First-principles data

HSE06 gives the (110) facet of GeSb2Te4 (GST124) [Pbam, orthorhombic] (outermost layer Sb, subsurface 2 Te, from the bulk band edges) a conduction band minimum below the vacuum level of 4.12 eV. HSE06 predicts that the (010) facet of Y2WO6 (yttrium oxytungstate) [P212121, orthorhombic] (outermost layer Y, subsurface O, from the bulk band edges) has a conduction band minimum below the vacuum level of 2.98 eV. r2SCAN+U gives a (01-12)-oriented 9R-barium manganite surface (outermost layer half a layer of O, subsurface Ba, from the bulk band edges) a conduction band minimum below the vacuum level of 2.63 eV. r2SCAN predicts that a (001)-oriented CaMnGe surface [P4/nmm, tetragonal] (outermost layer Ca, subsurface Ge, from the bulk band edges) has a conduction band minimum below the vacuum level of 2.01 eV.